Calculated properties

[DFT (r2SCAN)] Sr-Rh-Sn compound Sr₂Rh₂Sn (space group C2/c, monoclinic): real part of the dielectric function at 633 nm = -2.7, ε_2 at 633 nm = 19
[DFT (r2SCAN)] YbCoGe2 (space group Cmcm): real part of the dielectric function at 633 nm = -2.1, ε_2 at 633 nm = 11
[DFT (r2SCAN)] Ba-Ca-Zn-In compound BaCaZnIn (space group F4̄3m, cubic): real part of the dielectric function at 633 nm = -5.8, ε_2 at 633 nm = 16
[DFT (r2SCAN)] VMo6 (space group R-3m): real part of the dielectric function at 633 nm = -1.4, ε_2 at 633 nm = 30
[r²SCAN+rVV10] strontium gold antimonide Sr₄AuSb₂ (space group R3̄m, rhombohedral): real part of the dielectric function at 633 nm = 7.7, ε_2 at 633 nm = 7.2
[DFT (r2SCAN)] SrLaIn4 (space group F-43m): real part of the dielectric function at 633 nm = -4.7, ε_2 at 633 nm = 17
[DFT (r2SCAN)] Ag-Au-Ga compound Ag₃Au₄Ga (space group I4/mmm, tetragonal): real part of the dielectric function at 633 nm = -15, ε_2 at 633 nm = 7.0
[DFT (r2SCAN)] strontium nickel copper germanide Sr₂Ni₃CuGe₄ (space group P4̄m2, tetragonal): real part of the dielectric function at 633 nm = -7.3, ε_2 at 633 nm = 9.8
[DFT (r2SCAN)] Mg-Rh-Zn-Sn compound MgRh₄Zn₂Sn (space group R3̄m, rhombohedral): real part of the dielectric function at 633 nm = -0.14, ε_2 at 633 nm = 17
[DFT (r2SCAN)] Mg5Rh4Au (space group P4/mmm): real part of the dielectric function at 633 nm = -9.1, ε_2 at 633 nm = 15
[DFT (r2SCAN)] Heusler YPd₂Sb: real part of the dielectric function at 633 nm = -5.0, ε_2 at 633 nm = 26
[DFT (r2SCAN)] Sr-Y-Au compound SrY₂Au₂ (space group P4/mbm, tetragonal): real part of the dielectric function at 633 nm = -8.0, ε_2 at 633 nm = 12